First-principles data

At the r²SCAN level, a native Ga interstitial in monoclinic Ga2O3 (charge +1) (remark: such values missed their lab check, which had only other elements) shows an initial-state Ga 2p core-level binding-energy shift relative to the perfect crystal, averaged over 2 atoms 3.7 Å from the defect center of 0.56 eV. According to r²SCAN, substitutional Ti on the Ga site in GaN (charge +1) (remark: such values missed their lab check, which had only other elements) has an initial-state Ga 2p core-level binding-energy shift relative to the perfect crystal, averaged over 12 atoms 3.2 Å from the defect center of 0.49 eV.